Computed values

Within r2SCAN meta-GGA, Ca2TiO4 in No. 55 (remark: without LO-TO splitting) is found to have a highest phonon wavenumber at q = 0 (without LO–TO splitting) of 682 cm^-1.
Within r2SCAN meta-GGA, ordered Mg0.5Cd0.5Se0.5S0.5 in No. 9 is found to have a formation energy per atom of -1.18 eV atom⁻¹.
LaGaAl in No. 187 was studied in WC, where its DOS within ~0.2 eV of E_F equals 0.635 states/eV per atom, its mean magnitude of the group velocity on the Fermi surface equals 4.107 10⁵ m/s, its G_H equals 49.88 GPa, its Hill Young's modulus E_H equals 120.4 GPa, its elastic modulus C11 equals 155.0 GPa and its elastic modulus C12 equals 40.58 GPa.
MoSiSb in No. 107 was studied in r2SCAN meta-GGA, where its room-temperature resistivity equals 21.6 μΩ·cm.
BaCu2O2 in No. 141 (+2.25% [001]/[100] shear strain) was studied in DFT (PBEsol), where its E(ε) − E(0) equals 0.431 meV/atom and its σ_shear equals 0.382 GPa.
Ga2BP3 in I-4m2 was studied in PET-OMAD-S (machine-learned potential), where its elastic modulus C44 equals 74.52 GPa, its VRH Poisson's ratio equals 0.250, its empirical Vickers hardness estimate equals 9.235 GPa, its longitudinal acoustic velocity (polycrystalline average) equals 6.786 km/s, its polycrystalline shear wave velocity equals 3.918 km/s and its Debye temperature from elastic constants equals 504.7 K.
Na2YAgI6 in No. 146 was studied in r2SCAN meta-GGA, where its average high-frequency dielectric constant equals 3.644, its n_avg (long-wavelength limit, mean over directions) equals 1.909 and its double refraction (n_e − n_o) equals -0.119.
LaCr2Ge2C in No. 123 was studied in DFT (PBEsol), where its net magnetic moment μ equals 0.17 μB per atom.
Ca5TeSe4 in Immm was studied in DFT (PBEsol), where its cell volume per atom equals 26.4 Å^3/atom.
Within HSE06 hybrid DFT, Ti3Al in I4/mmm is found to have a calculated band gap E_g of 0.00 eV. When Ti3Al (P63/mmc) is measured, the band gap is 0 eV (metallic, no gap).
Within DFT (PBEsol), Sc2O2Se in No. 164 is found to have a conduction-band effective mass of 0.74 m0.
AgInGeSe4 in No. 82 (ε_[001] = +0.5%, uniaxial) was studied in DFT (PBEsol), where its lowest optical phonon frequency at Γ (imaginary shown as negative) equals 48.55 cm^-1.